Computed values

With LDA, we obtain for the hexagonal diindium selenide (0001) surface (space group No. 194) (16.9-Å-thick slab) a density of states N(E) averaged over approximately EF ± 0.2 eV of 0.289 states/eV per atom.

Calculations on the (100) surface of TiTaSb (space group I4/mmm) (4.0 Å film) with r2SCAN+SOC yield a density of states N(E) averaged over approximately EF ± 0.2 eV of 1.280 states/eV per atom.

With rMGGAC, we obtain for tetragonal Mg2Ru2P (space group No. 127) a density of states N(E) averaged over approximately EF ± 0.2 eV of 0.318 states/eV per atom.

Calculations on the rhombohedral Mg2InN (11-20) surface (space group No. 166) (9.6-Å-thick slab) with PBEsol yield a density of states N(E) averaged over approximately EF ± 0.2 eV of 0.303 states/eV per atom.

With PBEsol, we obtain for rhombohedral PdNi2Sn4 (space group No. 166) a density of states N(E) averaged over approximately EF ± 0.2 eV of 0.347 states/eV per atom, a Voigt–Reuss–Hill shear modulus of 49.19 GPa, a modulus of elasticity (Hill average) of 128.9 GPa, a C11 of 167.6 GPa, a C12 of 94.40 GPa and a C13 of 75.43 GPa.

Calculations on the (100) surface of YPd3Au4 (space group I4/mmm) (8.1 Å film) with PBEsol (remark: doubtful) yield a density of states N(E) averaged over approximately EF ± 0.2 eV of 0.401 states/eV per atom.

With SG4, we obtain for a slab model of the (110) surface of MgRuGa (t ≈ 14 Å, outermost Ga atoms replaced with Sn) a density of states N(E) averaged over approximately EF ± 0.2 eV of 0.773 states/eV per atom.

Calculations on orthorhombic Zr3ZnN (space group No. 63) with HSEsol yield a density of states N(E) averaged over approximately EF ± 0.2 eV of 0.526 states/eV per atom.